Task: estimate the HSE06 ΔSCF on r2SCAN geometries result for an In atom (neighbours O at 2.09, 2.10, 2.10, 2.12 and 2.15 Å; nearest metal Zn at 3.19 Å; 2.67 Å from the defect) at interstitial H (charge +1; as a hydroxyl; nearest metals Ga at 2.5 Å, In at 2.7 Å, In at 2.7 Å, In at 2.8 Å and Zn at 3.1 Å) in low-density a-InGaZnO₄ (ρ = 5.53 g/cm³) (remark: not checked against measurements; a learned potential made the glass; without the cell's charged background, about 0.2 eV higher per unit of positive charge).
Answer: core-level In 3d binding-energy shift (relative to its element's mean in the defect-free film) 0.14 eV